We ran DFT-HSE06 on a neutral In vacancy defect (site 1 of 2) in tetragonal In5Ga3Te8 (I4/mmm) (calculated in a cell of 32 atoms) and found that its density of states within about 0.4 eV of the Fermi level is 0.337 states/eV per atom.
When Nb substituting for V (13-fold site) in V2P (Pnma) (12.5% Nb) is calculated with DFT-HSE06, the density of states within about 0.4 eV of the Fermi level is 0.516 states/eV per atom.
We ran DFT-PBEsol on S on the Se site in monoclinic Cu2HgSnSe2Te2 (C2) (1/8 substitution) and found that its density of states within about 0.4 eV of the Fermi level is 0.157 states/eV per atom.
When Ca on the Sr site (16-fold site) in orthorhombic Sr3Ag9Zn2 (Immm) (16.7% Ca doping) is calculated with DFT-r2SCAN, the density of states within about 0.4 eV of the Fermi level is 0.362 states/eV per atom.
When O on the N site (site 4 of 4) in monoclinic Zr8N7 (C2/m) (1/14 substitution) is calculated with DFT-PBEsol, the density of states within about 0.4 eV of the Fermi level is 0.355 states/eV per atom.
We ran DFT (LDA) on W on the vanadium site in rhombohedral Hf2Nb2VC5 (R3m) (1/4 substitution) and found that its density of states within about 0.4 eV of the Fermi level is 0.316 states/eV per atom.
When Cu3Au-type TiPt3 is calculated with DFT-PBEsol, the density of states within about 0.4 eV of the Fermi level is 0.748 states/eV per atom.
We ran r²SCAN+SOC on tetragonal Sn5Ge7 (P-4m2) and found that its density of states within about 0.4 eV of the Fermi level is 0.072 states/eV per atom.
We ran optPBE-vdW on rhombohedral Ca2Pd3Ag (R-3m) and found that its density of states within about 0.4 eV of the Fermi level is 0.417 states/eV per atom, its shear modulus (Hill average) is 34.06 GPa, its Young's modulus (Hill average) is 90.05 GPa, its elastic constant C11 is 135.5 GPa, its elastic constant C12 is 58.56 GPa and its elastic constant C13 is 55.54 GPa.
We ran rev-vdW-DF2 on Se on the P site in tetragonal Y2Rh5P2 (P4/mmm) (1/8 substitution) and found that its density of states within about 0.4 eV of the Fermi level is 0.466 states/eV per atom.
When rhombohedral NaTi2TaO6 (R-3) is calculated with N12, the density of states within about 0.4 eV of the Fermi level is 0.564 states/eV per atom.
We ran DFT-r2SCAN on Ni on the Au site (14-fold site) in tetragonal Ca4Au3Sb (I4/mmm) (1/12 substitution) and found that its density of states within about 0.4 eV of the Fermi level is 0.473 states/eV per atom, its spin polarisation near the Fermi level is -9.77 % and its largest spin moment on one atom is 0.608 μB.
When tetragonal NbPt3 (I4/mmm) is calculated with DFT (LDA), the density of states within about 0.4 eV of the Fermi level is 0.569 states/eV per atom.
We ran OFR2 on a neutral La vacancy defect (6-fold site) in triclinic La5B2N4O2 (P-1) (calculated in a cell of 26 atoms) and found that its density of states within about 0.4 eV of the Fermi level is 0.163 states/eV per atom.
When tetragonal MgHfAl2 (P4/mmm) is calculated with DFT (LDA), the density of states within about 0.4 eV of the Fermi level is 0.346 states/eV per atom.
We ran DFT-r2SCAN on N on the O site (next to 2 Al and 1 Ru) in monoclinic RuAlO4 (P21/c) (1/24 substitution) (remark: doubtful: the cells may be in different spin or electronic states, so their differences needn't come from the stated change) and found that its density of states within about 0.4 eV of the Fermi level is 0.171 states/eV per atom, its spin polarisation near the Fermi level is 4.43 %, its net spin moment of the cell is 6.966 μB and its largest spin moment on one atom is 1.660 μB.
When Y on the Ca site (15-fold site) in triclinic Ca3Cu8Ga3 (P-1) (1/6 substitution) is calculated with HISS, the density of states within about 0.4 eV of the Fermi level is 0.326 states/eV per atom.
When Fe8N (I4/mmm) is calculated with OFR2, the density of states within about 0.4 eV of the Fermi level is 0.634 states/eV per atom, the spin polarisation near the Fermi level is -8.17 % and the largest spin moment on one atom is 2.808 μB. In the lab, it shows an ordered moment of 2.8 μB (α'', powder, for Fe, 298 K, average over Fe sites, approximate, neutron diffraction).
When a neutral C vacancy (next to 6 Mo) in CrMo3C2N2 (P3m1) (32-atom cell) is calculated with DFT-PBEsol, the density of states within about 0.4 eV of the Fermi level is 0.442 states/eV per atom.
When Cd substituting for Ag in Zr3Ag (Pm-3n) (1 in 8) is calculated with DFT (LDA), the density of states within about 0.4 eV of the Fermi level is 1.153 states/eV per atom.
When AuZnPd2In2 (Cm) is calculated with BEEF-vdW, the density of states within about 0.4 eV of the Fermi level is 0.292 states/eV per atom.
When monoclinic Zr2NiGeSi (C2/m) is calculated with DFT-HSE06, the density of states within about 0.4 eV of the Fermi level is 0.386 states/eV per atom.
When Al on the Sn site in rhombohedral YScPd4Sn2 (R-3m) (1/8 substitution) is calculated with DFT-r2SCAN, the density of states within about 0.4 eV of the Fermi level is 0.464 states/eV per atom.
When In on the Sc site in rocksalt ScS (1/27 substitution) is calculated with DFT-PBEsol, the density of states within about 0.4 eV of the Fermi level is 0.477 states/eV per atom.
When a neutral interstitial O atom in trigonal NaTlSbCl6 (P312) (calculated in a cell of 27 atoms) is calculated with DFT-PBEsol, the density of states within about 0.4 eV of the Fermi level is 0.163 states/eV per atom.
We ran DFT-PBEsol on P substituting for In in InBi (P4/nmm) (1 in 16) and found that its density of states within about 0.4 eV of the Fermi level is 0.386 states/eV per atom.
When C14 TiCr2 is calculated with DFT-PBEsol, the density of states within about 0.4 eV of the Fermi level is 0.753 states/eV per atom.
We ran DFT-r2SCAN on a neutral Pt vacancy defect (7-fold site) in monoclinic La3Pt7Ag2 (C2/m) (calculated in a cell of 36 atoms) and found that its density of states within about 0.4 eV of the Fermi level is 0.517 states/eV per atom.
We ran DFT-HSE06 on Tl on the In site in cubic Y6In2N (Fm-3m) (1/8 substitution) (remark: doubtful) and found that its density of states within about 0.4 eV of the Fermi level is 0.648 states/eV per atom.
When Pd on the Ni site in rhombohedral LaNiO3 (1/8 substitution) is calculated with DFT-HSE06, the density of states within about 0.4 eV of the Fermi level is 0.213 states/eV per atom.
We ran DFT-r2SCAN on As on the C site (site 4 of 7) in rhombohedral GeSi7C7Sn (R3m) (14.3% As doping) and found that its density of states within about 0.4 eV of the Fermi level is 0.159 states/eV per atom.
When Hg on the Zn site (next to 4 Ta and 8 Zn) in tetragonal TaCuZn2 (P4mm) (1/16 substitution) is calculated with HSE12, the density of states within about 0.4 eV of the Fermi level is 0.298 states/eV per atom.